DFT results

Within HSE06, the Sc_Al–H_i center in AlN (aluminum nitride) is found to have a transition level above valence band (+1/-1) of 3.21 eV and a transition level below conduction band (+1/-1) of 2.39 eV.
In the lab, Ba2SmNbO6 (Fm-3m) shows a density of 6.666 g/cm³. Within r2SCAN, Ba2SmNbO6 (Fm-3m) (remark: 4f levels left out) is found to have an energy above hull of 9 meV/atom and a density of 6.49 g/cm³.
Within r2SCAN, the (100) surface of CsAgF3 (I4/mcm) (ending in F over CsAgF) is found to have a surface energy of 0.32 J/m².
The Ti_Nb defect in Ca2LaNbO6 (Pc, No. 7) was studied in r2SCAN with HSE06 band edges, where its zero phonon line (electron capture at charge 0) equals 3.93 eV, its relaxation energy (electron capture at charge 0) equals 1.25 eV, its mean phonon energy (electron capture at charge 0) equals 53 meV, its lower bound on the Huang Rhys factor (electron capture at charge 0) equals 23.4, its classical barrier to nonradiative capture (electron capture at charge 0) equals 1.44 eV and its emission peak if radiative (electron capture at charge 0) equals 2.68 eV.
A (001) slab of AgCu2TaSe4 (P-42m, No. 111) (outermost layer a half layer of Ag, subsurface 2 Se, from the bulk band edges) was studied in HSE06, where its electron affinity equals 2.36 eV.
A (111) slab of TiWO4 (Cmmm, No. 65) (outermost layer 2 O, subsurface TiW, from the bulk band edges) was studied in r2SCAN+U, where its ionization potential equals 5.00 eV.
Within r2SCAN+rVV10 with HSE06 band edges, the Se_i defect in Ba2SiSe4 (P21/m, No. 11) is found to have a zero phonon line (hole capture at charge -2) of 2.22 eV, a relaxation energy (hole capture at charge -2) of 0.73 eV, a mean phonon energy (hole capture at charge -2) of 15 meV, a lower bound on the Huang Rhys factor (hole capture at charge -2) of 49.6, a classical barrier to nonradiative capture (hole capture at charge -2) of 0.76 eV and an emission peak if radiative (hole capture at charge -2) of 1.49 eV.
Within r2SCAN, Zn2GaPN4 (I-4, No. 82) is found to have a calculated band gap of 2.87 eV.